With HSE06, we obtain for cubic Rb2MnI6 (rubidium manganese iodide) (Fm-3m) (remark: doubtful: it includes the strain energy of another functional's geometry) an enthalpy of formation of -1.02 eV/atom.
Calculations on rhombohedral CaLaBiZrO6 (R3) with GGA-PBEsol yield an enthalpy of formation of -2.90 eV/atom.
Calculations on tetragonal Ni-Pt-Cu compound NiPt5Cu4 (P4/mmm) with HSE06 yield an enthalpy of formation of -0.22 eV/atom.
With r²SCAN, we obtain for orthorhombic Ti-W-Rh compound Ti6W5Rh (Immm) an enthalpy of formation of -0.08 eV/atom.
With HSE06, we obtain for tetragonal Sc3Ga2N5 (scandium gallium nitride) (I-4m2) an enthalpy of formation of -1.26 eV/atom.
With MACE-MPA-0 (machine-learned potential), we obtain for orthorhombic Sr4TiGeO8 (Cmmm) an enthalpy of formation of -2.90 eV/atom.
With GGA-PBEsol, we obtain for tetragonal Mn4NO (I4_1md) (remark: not the ground state; doubtful) an enthalpy of formation of -0.39 eV/atom.
With WC, we obtain for rhombohedral HgPb3S3Se (R3m) (remark: doubtful: it includes the strain energy of another functional's geometry) an enthalpy of formation of -0.51 eV/atom.
Calculations on Ag7Al (I4/mmm) with vdW-DF (remark: doubtful: it includes the strain energy of another functional's geometry) yield an enthalpy of formation of 0.04 eV/atom.
With BEEF-vdW, we obtain for tetragonal Cs2Ca2PAs (I-4m2) (remark: doubtful: it includes the strain energy of another functional's geometry) an enthalpy of formation of -0.85 eV/atom.
With r²SCAN, we obtain for orthorhombic MgZn4S4Se (Imm2) an enthalpy of formation of -1.08 eV/atom.
Calculations on trigonal GeSn3S6Te2 (P3m1) with PET-MAD-S 1.6 (machine-learned potential) (remark: doubtful: it includes the strain energy of another functional's geometry) yield an enthalpy of formation of -0.31 eV/atom.
Calculations on tetragonal Rb2SbSeCl5 (I4mm) with r²SCAN yield an enthalpy of formation of -1.37 eV/atom.
With BLYP, we obtain for Ca2Sn4BiSb3 (Pm) (remark: doubtful: it includes the strain energy of another functional's geometry) an enthalpy of formation of -0.12 eV/atom.
With BEEF-vdW, we obtain for Cr5Al (C2/m) an enthalpy of formation of -0.02 eV/atom.
Calculations on rhombohedral CoNiO3 (cobalt nickel oxide) (R-3) with GGA-PBEsol yield an enthalpy of formation of -1.02 eV/atom.
Calculations on hexagonal TiPt2CoGe2 (titanium platinum cobalt germanide) (P-6m2) with LDA yield an enthalpy of formation of -0.29 eV/atom.
Calculations on triclinic C18H4F4N4Se4 (P-1) with r²SCAN+D4 yield an enthalpy of formation of -0.09 eV/atom.
Calculations on tetragonal Zn3SnSe4 (zinc tin selenide) (I-42m) with r²SCAN yield an enthalpy of formation of -0.59 eV/atom.
With r²SCAN, we obtain for monoclinic YbNi2O4 (ytterbium nickel oxide) (C2/m) an enthalpy of formation of -1.68 eV/atom.
Calculations on trigonal Co-Ni compound CoNi (P-3m1) with GGA-PBEsol yield an enthalpy of formation of -0.01 eV/atom.
With RPA@r²SCAN, we obtain for NaHSe (P21/m) (remark: doubtful: it includes the strain energy of another functional's geometry) an enthalpy of formation of -0.72 eV/atom. When NaHSe (II, R-3m) is measured, the formation enthalpy is -27.8 kcal/mol, or -0.402 eV/atom.
Calculations on cubic CaSnF6 (calcium tin fluoride) (Fm-3m) with r²SCAN yield an enthalpy of formation of -3.32 eV/atom.
Calculations on rhombohedral Sc2InS (scandium indium sulfide) (R-3m) with r²SCAN yield an enthalpy of formation of -1.35 eV/atom.
Calculations on tetragonal HfZrNbSb (hafnium zirconium niobium antimonide) (I4/mmm) with HSE06 yield an enthalpy of formation of -0.45 eV/atom.
Calculations on orthorhombic Co3Se2 (cobalt selenide) (Cmcm) with GGA-PBEsol yield an enthalpy of formation of -0.11 eV/atom.
Calculations on cubic Ta-Ti-Mn-Ga compound Ta3TiMn8Ga4 (Pm-3m) with PET-OMat-S (machine-learned potential) yield an enthalpy of formation of -0.25 eV/atom.
With HSE06, we obtain for monoclinic Hf2SnO (hafnium tin oxide) (Cc) an enthalpy of formation of -1.40 eV/atom.
With RPA@PBEsol, we obtain for cubic Nb-Ru-Co-Al compound NbRuCoAl (F-43m) (remark: doubtful: it includes the strain energy of another functional's geometry) an enthalpy of formation of -0.46 eV/atom.
With r²SCAN, we obtain for monoclinic InAlPAs (Cm) an enthalpy of formation of -0.51 eV/atom.
With GGA-PBEsol, we obtain for tetragonal K2CuAuCl6 (potassium copper gold chloride) (I4/mmm) an enthalpy of formation of -1.10 eV/atom.
Calculations on BeMnO2 (I-42d) with HSE06 (remark: not the ground state) yield an enthalpy of formation of -2.31 eV/atom.